Calculated properties

With GGA-PBE, we obtain for PdTeSe [P2₁/c] a density of states within about 0.4 eV of the Fermi level of 0.565 states/eV per atom. Calculations on Sn₅Ba₂Ge [Amm2] with GGA-PBE yield a density of states within about 0.4 eV of the Fermi level of 0.422 states/eV per atom. With PBE+SOC, we obtain for In₃PSb₂ [P3m1] a density of states within about 0.4 eV of the Fermi level of 0.074 states/eV per atom. Calculations on Fe incorporated on the Sn sublattice in SnSi₂Ge₃ [P3m1] (1 in 4) with r2SCAN meta-GGA yield a density of states within about 0.4 eV of the Fermi level of 0.136 states/eV per atom, a spin polarisation near the Fermi level of -7.34 %, a net spin moment of the cell of 3.999 μB and a largest spin moment on one atom of 3.154 μB. Calculations on a neutral missing Hf atom in Zr₃HfN₄ [R-3m] (32-atom cell) with GGA-PBEsol yield a density of states within about 0.4 eV of the Fermi level of 0.284 states/eV per atom. Calculations on a neutral missing Hf atom in C15 Fe₂Hf [Fd-3m] (24-atom cell) with GGA-PBEsol yield a density of states within about 0.4 eV of the Fermi level of 0.927 states/eV per atom, a spin polarisation near the Fermi level of -4.72 %, a net spin moment of the cell of 24.48 μB and a largest spin moment on one atom of 1.942 μB. With GGA-PBE, we obtain for a neutral missing Ta atom in half-Heusler CoTaSb (24-atom cell) (remark: doubtful) a density of states within about 0.4 eV of the Fermi level of 0.550 states/eV per atom. Calculations on MoWN₂ [Pmm2] with GGA-PBEsol yield a density of states within about 0.4 eV of the Fermi level of 0.523 states/eV per atom. Calculations on a neutral missing Ni atom (site 2 of 2) in NiCoSi₄ [Imma] (24-atom cell) with r2SCAN meta-GGA yield a density of states within about 0.4 eV of the Fermi level of 0.226 states/eV per atom. Calculations on Al incorporated on the Si sublattice (next to 6 Co, 1 Ni and 6 Si) in NiCo₃Si₄ [R3] (6.25% Al) with r2SCAN meta-GGA yield a density of states within about 0.4 eV of the Fermi level of 0.313 states/eV per atom. With WC, we obtain for Si₃GeC₂ [Pm] a density of states within about 0.4 eV of the Fermi level of 0.110 states/eV per atom. Calculations on a neutral Ge-on-Si antisite in Ir4SiGe3 [R3] (32-atom cell) with GGA-PBEsol yield a density of states within about 0.4 eV of the Fermi level of 0.213 states/eV per atom. Calculations on Cl substituting for S (next to 3 Ta) in TaWS4 [P-6m2] (6.25% Cl) with DFT-LDA yield a density of states within about 0.4 eV of the Fermi level of 0.254 states/eV per atom. With GGA-PBEsol, we obtain for InTi₂N MAX phase a density of states within about 0.4 eV of the Fermi level of 0.512 states/eV per atom. With GGA-PBE, we obtain for Nb₃Ta₃C₅N [Pm] (remark: doubtful: the cells may differ in a second way, such as a distortion that only some of them made, so their differences needn't come from the stated change) a density of states within about 0.4 eV of the Fermi level of 0.405 states/eV per atom and an energy of mixing from TaNbN2 and TaNbC2 in the Pm structure of -15.31 meV/atom. With GGA-PBE, we obtain for vanadium incorporated on the W sublattice (next to 1 Ge and 9 Si) in W₃GeSi₅ [Fmm2] (1 in 9) (remark: doubtful) a density of states within about 0.4 eV of the Fermi level of 0.189 states/eV per atom.